First-principles data

crystal; system; functional; change in cation energy upon geometry optimization from the neutral structure [eV]; ΔE_relax (anion, neutral geometry → anion geometry) [eV]
gaseous SeCl(OEt); name: chloro(ethoxo)selenium; ωB97M-V//ωB97X-D3(BJ); -0.35; -1.57